Simulation summary

crystal	system	theory	remark	result
reaction TaNCl* → TaN* + Cl* on N-terminated ε-TaN(10-11)	-	harmonic transition-state theory on rev-vdW-DF2	this method missed its lab check on barriers	log10 of the forward rate constant in s⁻¹ (200 °C) 6.5; log10 of the forward rate constant in s⁻¹ (300 °C) 7.5; log10 of the forward rate constant in s⁻¹ (400 °C) 8.2; log10 of the backward rate constant in s⁻¹ (300 °C, per site at unit coverages) 9.2
CoSi2(111) (bare, Si-Co-Si termination)	N atom (bonded to 2 C and Si, and to Si of the surface) of intact adsorbed SiH3(NEt2), at a coverage of 0.91/nm²	RPBE ΔSCF on r2SCAN+rVV10 geometries	not checked against measurements; at best metastable, as a reacted form is lower	core-level N 1s binding-energy shift (relative to N bonded to 2 C and Si in gaseous SiH3(NEt2), after adding the adsorbate-free surface's work function) 0.67 eV